According to rev-vdW-DF2//r2SCAN+rVV10, the etch step (*O)SiF3 + HF(g) + H2O(g) → *OH + H2O(g) + SiF4(g) (HF breaking the last Si-O back bond, with H2O as the proton's relay; once the site has reacted with 2 HF) on amorphous SiO2 (4.1 OH/nm²) (at a site where one Si atom starts bonded to F at 1.56, F at 1.57, F at 1.57, O at 1.60 Å, 1.45 nm² cell) (remark: r2SCAN+rVV10 missed its lab check on barriers; a higher saddle may lie on the way; a lower path may exist; one patch of a glass that a learned potential made; one site of one small amorphous model; the saddle covers only a later part of the step; the saddle covers only part of the step; the surface is metastable, as it has a lower form) has a barrier height measured from the adsorbed state of 0.69 eV, an energy of the transition state relative to the isolated reactants of -0.40 eV, a barrier for the reverse step, starting from the adsorbed products of 0.38 eV and a max_(i<j) (Ej − Ei) along the reaction path, including desorption of 0.82 eV.